## ScCsSiS4 [P2_1/m]
r2SCAN+rVV10 results
energy separation between the two highest valence bands: 0.34 eV

## Pt4Ni2Fe3 [C2/m]
DFT-r2SCAN results
net spin moment: 1.40 μB per atom

## NpCaCsCl6 [P-31c]
r2SCAN+rVV10 results
electron effective mass for density of states calculations: 29 m_0
effective density of states in the conduction band at 300 K: 3.9e+21 per cm³
energy distance to the next-lowest conduction band with the same spin orientation: 0.00 eV
energy of the opposite-spin conduction band minimum above the CBM: 0.84 eV
m*_DOS,h: 23 m_0
Nv at 300 K: 2.8e+21 per cm³

## CdPb2O2Cl2 [C2/m]
r2SCAN+rVV10 results
stiffness matrix element C11: 82.1 GPa
stiffness matrix element C12: 37.4 GPa
stiffness matrix element C13: 18.1 GPa
stiffness matrix element C22: 72.9 GPa
stiffness matrix element C23: 25.5 GPa
stiffness matrix element C33: 44.9 GPa

## YCa2SrS4 [P2/m]
DFT-r2SCAN results
stiffness matrix element C44: 56.9 GPa
stiffness matrix element C55: 55.0 GPa
stiffness matrix element C66: 45.8 GPa
stiffness matrix element C15: -15.2 GPa
stiffness matrix element C25: 16.1 GPa
stiffness matrix element C35: -0.7 GPa

## RhBiF6 [R-3]
DFT-HSE06 results
calculated Eg: 3.69 eV

## Tl3Na9K [C2/m]
DFT-r2SCAN results
total spin mag. moment incl. SO coupling: 0.17 μB per formula unit

## WMo2Ru5 [Fmm2]
DFT-r2SCAN results
plasma energy: 4.75 eV
square root of the mean-square Fermi velocity: 4.14 ×10⁵ m/s
ρλ: 9.89 ×10⁻¹⁶ Ω m²
minimum plasma frequency: 4.23 eV
maximum plasma frequency: 5.13 eV
resistivity × MFP along the best axis: 8.92 ×10⁻¹⁶ Ω m²

## MnTi2Si2 [Immm]
DFT-r2SCAN results
largest sphere-integrated spin magnetic moment: 2.88 μB

## Ta2Zr2Pb4O13 [P1]
DFT-r2SCAN results
energy above the ground-state hull: 0.0 meV per atom
energy of cohesion: 6.23 eV/atom
crystal density: 8.43 g cm⁻³
formation energy with SOC: -2.580 eV/atom

## Ga2S3 [C2/m]
r2SCAN+rVV10 shifted to the HSE06 gap results
n(0): 2.32
electronic contribution to the dielectric constant: 5.37
real part of the complex refractive index at 589 nm: 2.43
optical birefringence (λ → ∞): 0.078
Δn at 589 nm: 0.084
photon energy hν at the 1 per micron onset of direct absorption: 2.64 eV
lab value: Ga2S3 (β, monoclinic, Cc): size of the birefringence 0.0239 (single crystal); Ga2S3 (γ, F-43m): electronic permittivity 5.8 (298 K, infrared reflectivity)

## Y12ZrIn3 [P4/mmm]
DFT-r2SCAN results
mean atoms-in-molecules (AIM) charge on Y: 0.75 e
mean atoms-in-molecules (AIM) charge on Zr: -2.21 e
mean atoms-in-molecules (AIM) charge on In: -2.28 e